Simulation summary

When Ca2TiRh5Si2 [P4/mbm] is calculated with r²SCAN, the average interband dielectric loss factor ε″ over the 800–2500 nm band is 26.